Computed values

hybrid DFT (HSE06) predicts that FeOF [Pnma] has a largest absolute integrated magnetization in any Fe atomic sphere of 3.91 μB and a largest absolute integrated magnetization in any O atomic sphere of 0.11 μB. Experiment gives FeOF (P42/mnm) an ordered moment of 4.8 μB (for Fe, 4.2 K).
DFT (r2SCAN) predicts that TiVGe [P4/nmm, #129] has an atomic volume of 15.0 Å³/atom.
r²SCAN+rVV10 gives Nb2PtTe6 [C2/m, #12] a ρλ along the worst axis of 336 ×10⁻¹⁶ Ω m².
r²SCAN+rVV10 gives BaBi5 [Cmmm, #65] an electron occupation of the 5p subshell per barium atom of 6.0, a centroid of the occupied Ba 5p PDOS (E_F = 0) of -13.78 eV, an electron occupation of the 6s subshell per bismuth atom of 1.9, a centroid of the occupied Bi 6s PDOS (E_F = 0) of -10.72 eV, an electron occupation of the 6p subshell per bismuth atom of 3.3 and a centroid of the occupied Bi 6p PDOS (E_F = 0) of -2.42 eV.